Computed values

Crystal; Symmetry; System; Theory; Remark; Result
LaTaN2O; Pmc21; P substituting for N (4-fold site), 1 in 16; DFT (r2SCAN); -; "cell parameter a 8.341 Å; b 5.722 Å; unit cell dimension c 5.749 Å; average distance from the dopant site to its 2 nearest neighbors 2.372 Å; ΔV_atom/V_atom 2.936 %"
Ge1 Mo1 Si1; P4/nmm; -; DFT (PBEsol); -; formation energy from the elements -0.41 eV per atom
MgZrPdAg; F-43m; (110) surface, 4.6 Å film; TM; -; calculated band gap 0.00 eV
Ge6 Mn6 Y1; P6/mmm; As on the Ge site (site 2 of 3), with 16.7% arsenic; DFT-LDA; -; "electronic DOS in a window of about ±0.4 eV centered on the Fermi energy 0.689 states/eV per atom; spin polarization P close to the Fermi level 1.66 %; total magnetic moment per cell 10.97 μ_B; largest atomic spin magnetic moment 1.892 μ_B"
As2 F2 O1 Sr2 Ti2; I4/mmm; -; DFT-LDA; -; electronic DOS in a window of about ±0.2 eV centered on the Fermi energy 0.428 states/eV per atom
ordered Cd0.6Hg0.4Te; Cm; As on the Te site (next to 4 Cd), substituted fraction x = 1/15; hybrid DFT (HSE06); -; calculated ε(lowest unoccupied) − ε(highest occupied) 0.000 eV
Al6 Os1 Re1 U4; P-3m1; -; mBEEF; -; "electronic DOS in a window of about ±0.4 eV centered on the Fermi energy 1.317 states/eV per atom; spin polarization P close to the Fermi level 67.35 %; largest atomic spin magnetic moment 2.439 μ_B"
Co4 Cu1 Ni1; P3m1; (11-20) slab, 7.4 Å thick; DFT (r2SCAN); -; "electronic DOS in a window of about ±0.2 eV centered on the Fermi energy 0.808 states/eV per atom; spin polarization P close to the Fermi level -58.75 %; largest atomic spin magnetic moment 2.114 μ_B"
Ru2Ir2Co5Pt; C2/m; -; PBEsol+DMFT; -; "long-time d-shell moment in the paramagnet (maximum over sites) 0.724 μ_B; largest instantaneous d-electron local moment 1.623 μ_B; quasiparticle mass renormalization 1.746"
Al1 As7 Ga3 In3; P1; neutral As-on-Ga antisite (site 2 of 3), 28-atom simulation cell; hybrid DFT (HSE06); -; "calculated maximum bandgap in the neighbourhood of the Fermi energy 0.240 eV; calculated ε(lowest unoccupied) − ε(highest occupied) 0.240 eV"
Hf2CuGa; Fm-3m; -; hybrid DFT (HSE06); -; calculated band gap 0.00 eV
Br5 Cs2 Ge1 I1; I4mm; -; hybrid DFT (HSE06); -; effective mass of electrons 0.46 mₑ
Ga3 In2 N6 Sc1; P3m1; Pb on the Ga site (site 2 of 3), with 8.33% lead; TASK; doubtful; calculated maximum bandgap in the neighbourhood of the Fermi energy 0.918 eV
Zr10Ga6C; P-31m; neutral B interstitial, 34-atom cell, from the pure elements; DFT (r2SCAN); -; defect formation energy -1.10 eV
Mn1 Zn1; P4/mmm; -; DFT (r2SCAN); -; magnetic moment 1.85 μB/atom
1T-zirconium ditelluride; P-3m1; Pd on the Zr site, substituted fraction x = 1/9; TM; -; electronic DOS in a window of about ±0.4 eV centered on the Fermi energy 0.356 states/eV per atom
La2 O2 Pd1; I4/mmm; (100) slab, 9.9 Å thick; r2SCAN+D3(BJ)-ATM; -; E_vac − E_F 2.66 eV
In5 Se6; C2/m; Cl on the Se site (site 2 of 2), with 5.56% chlorine; MVS; -; electronic DOS in a window of about ±0.4 eV centered on the Fermi energy 0.192 states/eV per atom
Cr1 Rh3; Pm-3m; (311) slab, 6.8 Å thick; DFT-LDA; -; magnetic moment 0.37 μB/atom
Ga3AlP2As2; Amm2; neutral O interstitial, 32-atom cell; RS-DDH; -; "calculated maximum bandgap in the neighbourhood of the Fermi energy 1.919 eV; calculated ε(lowest unoccupied) − ε(highest occupied) 1.919 eV"
Cd1 Ge1 Li2; Fm-3m; (110) slab, 9.0 Å thick; r2SCAN+rVV10; doubtful: it includes the strain energy of another functional's geometry; surface formation energy 0.61 J/m2
antimony tritelluride (Sb2Te3); Fdd2; Sn on the Sb site, substituted fraction x = 1/12; r2SCAN+SOC; doubtful: it includes the strain energy of another functional's geometry; energy of substitution -0.29 eV
Fe1 Pt3; P4/mmm; Al on the Pt site (site 2 of 2), substituted fraction x = 1/24; DFT (PBEsol); -; "electronic DOS in a window of about ±0.4 eV centered on the Fermi energy 0.879 states/eV per atom; total magnetic moment per cell 0.093 μ_B; largest atomic spin magnetic moment 3.291 μ_B"
A15 trimolybdenum silicide; -; -; WC; -; electronic DOS in a window of about ±0.4 eV centered on the Fermi energy 0.458 states/eV per atom
Ge1 Ir1 Ti1; Pnma; -; DFT (PBEsol); -; mean atomic volume 15.0 Å3/atom
As1 Ge11 Nb12 Sc8; Imm2; -; DFT (r2SCAN); -; electronic DOS in a window of about ±0.4 eV centered on the Fermi energy 0.498 states/eV per atom
MgY3Ir2RhZn2; Amm2; (010) surface, 18.5 Å film; optB88-vdW; doubtful: it includes the strain energy of another functional's geometry; surface formation energy 1.60 J/m2
ZrPd14Au; P4/mmm; neutral Pd vacancy (site 5 of 5), 32-atom cell; DFT (PBEsol); -; electronic DOS in a window of about ±0.4 eV centered on the Fermi energy 1.204 states/eV per atom
As1 Lu1 Pd1; P31m; Ni on the Pd site, substituted fraction x = 1/9; TM; doubtful: it includes the strain energy of another functional's geometry; energy of substitution 0.60 eV
Cl6 In1 Rb1 Sn1; P312; (11-20) slab, 3.5 Å thick; DFT (PBEsol); -; calculated E_g (direct) 2.972 eV
TiV5S6; P-31m; -; PET-OMat-S (machine-learned potential); -; formation energy from the elements -0.97 eV per atom
Ca1 Ni1 O8 Pt3; R-3m; -; BEEF-vdW; -; "calculated maximum bandgap in the neighbourhood of the Fermi energy 1.450 eV; calculated ε(lowest unoccupied) − ε(highest occupied) 1.450 eV"